First-principles data

1. orthorhombic FeNbGe2 (Pmmn), 90° spin-spiral state: PBEsol (remark: doubtful) energy relative to the parallel start 98.62 meV per Fe atom